Simulation summary

| Formula | Space group | Case | Theory | ΔE vs. the undeformed cell [meV/atom] | Tangential stress [GPa] |
|---|---|---|---|---|---|
| Mo1 N2 Nb1 | P-3m1 | +3% shear strain between [1-100] and [0001] | PET-MAD-S 1.6 (machine-learned potential) | 7.673 | 7.914 |